bare CoSi2(111), ending in a Si-Co-Si trilayer, ordered monolayer of the carboxylic acid C19H38O2 (R-COOH → RCOO* + ½ H2, R = octadecyl) by BEEF-vdW on rev-vdW-DF2 geometries (remark: not checked against measurements; a small difference, which magnifies errors) → reaction energy per added molecule (on going from 3.28 to 4.10 per nm², negative if favourable) -2.7 eV, reaction energy per added molecule (on going from 4.10 to 5.47 per nm², negative if favourable) 7.3 eV
second intermediate species formed when an aqueous HF2⁻ ion breaks the silicon–tin bond of the SiGeSn model compound SiH2(OH)-SnH3, 3 further explicit waters, etchant at 1 mol/L, associative path; at this point: with the bond broken and a new group on the center by ωB97M-V/SMD//B3LYP-D4 → intrinsic atomic orbital charge on the central Si 1.43 e, intrinsic atomic orbital charge on the leaving Sn -0.13 e, Si-F Wiberg bond order (new bond) 0.59